GGA-PBEsol predicts that Ga3AlAs3Sb (space group Cm) has an atomic volume of 24.4 Å^3/atom.